According to PBEsol + non-self-consistent spin-orbit coupling on rescaled r²SCAN geometries, an unsupported 0.42-nm-thick nanosheet with (11-20) faces, made of Pd2Al3 (space group P-3m1) (thickness of 2 atomic planes) has a density of states at the Fermi level of 0.737 states/(eV atom).

At the PBEsol on rescaled r²SCAN geometries level, a free-standing wire, 1.28 nm across and running along [110], of hafnium mononitride (space group Fm-3m) (Hf18N18 per period, 36 atoms in total) (remark: another spin state competes) shows a density of states at the Fermi level of 0.404 states/(eV atom).

At the PBEsol on rescaled r²SCAN geometries level, a free-standing wire, 0.94 nm across and running along [001], of Al3Hf (space group I4/mmm) (tI8 D0₂₂ lattice, 36 atoms per period along the axis, as Al27Hf9) (remark: partly reconstructed from the ideal cut; a lower structure may have been missed) shows a density of states at the Fermi level of 0.536 states/(eV atom).

According to PBEsol on rescaled r²SCAN geometries, an unsupported 0.79-nm-thick nanosheet with (001) faces, made of ditungsten nitride (space group I41/amd) (12 atomic layers thick, W surface and N subsurface layers on each side, 0.14 Å apart before relaxation) has a density of states at the Fermi level of 0.433 states/(eV atom).